Within r2SCAN meta-GGA, MnGa₃Nb₁₁WO₃₆ (P1, #1) is found to have a crystal density of 5.40 g/cm^3, a ΔE vs. competing phases of 80 meV per atom and a cohesive energy of 6.34 eV/atom.
Li₂MgSiTe₃Se (Pc, #7) was studied in r2SCAN meta-GGA, where its crystal density equals 3.78 g/cm^3, its ΔE vs. competing phases equals 10 meV per atom and its cohesive energy equals 3.21 eV/atom.